First-principles data

PET-OMat-S (machine-learned potential) run on AgZrS2 in R3m, on the lattice of LiZrS2 finished: lowest zone-center optical phonon frequency (negative if imaginary) = 67.34 cm⁻¹
r2SCAN run on trigonal ScInN2 in P3m1, no. 156, -2% biaxial strain in the (0001) plane finished: lowest zone-center optical phonon frequency (negative if imaginary) = 116.6 cm⁻¹, one-third of the trace of the high-frequency dielectric tensor = 6.193
PBE+D3(BJ) run on rutile SnO2 in P42/mnm finished: lowest zone-center optical phonon frequency (negative if imaginary) = 74.90 cm⁻¹
PET-OMat-S (machine-learned potential) run on Fe6CoPt in P4/mmm finished: lowest zone-center optical phonon frequency (negative if imaginary) = 118.8 cm⁻¹
LDA run on hexagonal InGaSSe in P-6m2, no. 187 finished: lowest zone-center optical phonon frequency (negative if imaginary) = 20.21 cm⁻¹
PET-OMAD-S (machine-learned potential) run on hexagonal LiPd in P-6m2, no. 187, +1.5% biaxial strain in the (10-10) plane finished: lowest zone-center optical phonon frequency (negative if imaginary) = 178.9 cm⁻¹
EAM (force field) run on trigonal Co5Al2Cu in P3m1, no. 156 finished: lowest zone-center optical phonon frequency (negative if imaginary) = 41.60 cm⁻¹
GFN1-xTB (tight binding) run on Al5P4As in I-4 finished: lowest zone-center optical phonon frequency (negative if imaginary) = 115.1 cm⁻¹
PET-MAD-S 1.6 (machine-learned potential) run on orthorhombic SnGeO4 in Cmmm, no. 65, -1.5% uniaxial strain along [001] finished: lowest zone-center optical phonon frequency (negative if imaginary) = 126.4 cm⁻¹
r2SCAN run on Cd3Hg3Zn2Se8 in Cmm2, +2.4% biaxial strain in the (001) plane, other dimensions held finished: lowest zone-center optical phonon frequency (negative if imaginary) = 21.63 cm⁻¹
PBEsol run on tetragonal Ti2VC3 in I4/mmm, no. 139 finished: lowest zone-center optical phonon frequency (negative if imaginary) = 258.1 cm⁻¹
PBEsol run on rhombohedral YInAl2O6 in R32, no. 155, on the lattice of LaYAl2O6 finished: lowest zone-center optical phonon frequency (negative if imaginary) = -110.0 cm⁻¹, one-third of the trace of the high-frequency dielectric tensor = 4.555
PET-OMat-S (machine-learned potential) run on rhombohedral Si2AlMo2N5 in R3m, no. 160 finished: lowest zone-center optical phonon frequency (negative if imaginary) = -77.12 cm⁻¹
CHGNet 0.3.0 (machine-learned potential) run on Mo2SSe3, two-dimensional crystal, +0.75% biaxial strain in its plane finished: lowest zone-center optical phonon frequency (negative if imaginary) = 100.1 cm⁻¹
PET-OMat-S (machine-learned potential) run on tetragonal CsKAgGaCl6 in P42/mmc, no. 131 finished: lowest zone-center optical phonon frequency (negative if imaginary) = -114.1 cm⁻¹
MACE-MPA-0 (machine-learned potential) run on orthorhombic Hf2ZrNbO8 in Amm2, no. 38 finished: lowest zone-center optical phonon frequency (negative if imaginary) = 64.76 cm⁻¹
PBEsol run on monoclinic Al3Sn in C2/m, no. 12 finished: lowest zone-center optical phonon frequency (negative if imaginary) = 16.39 cm⁻¹
PET-OMat-S (machine-learned potential) run on tetragonal Mo2SiN in P4/mmm, no. 123 finished: lowest zone-center optical phonon frequency (negative if imaginary) = -325.0 cm⁻¹
PBE run on TaTe2, sheet, +1.5% biaxial strain in its plane finished: lowest zone-center optical phonon frequency (negative if imaginary) = 92.07 cm⁻¹
MACE-MPA-0 (machine-learned potential) run on hexagonal VRuN2 in P-6, no. 174 finished: lowest zone-center optical phonon frequency (negative if imaginary) = -94.46 cm⁻¹
PET-OMat-S (machine-learned potential) run on hexagonal FePt9 in P-6m2, no. 187 finished: lowest zone-center optical phonon frequency (negative if imaginary) = 14.66 cm⁻¹
Stillinger-Weber (force field) run on trigonal Cd5ZnS5Se in P3m1, no. 156 finished: lowest zone-center optical phonon frequency (negative if imaginary) = 42.31 cm⁻¹
PBE+D4 run on trigonal Cd2STe in P3m1, no. 156 finished: lowest zone-center optical phonon frequency (negative if imaginary) = 26.13 cm⁻¹
PET-MAD-S 1.6+D3(BJ) (machine-learned potential) run on Ru4GeSi3 in R3, +2.4% biaxial strain in the (11-20) plane finished: lowest zone-center optical phonon frequency (negative if imaginary) = 122.6 cm⁻¹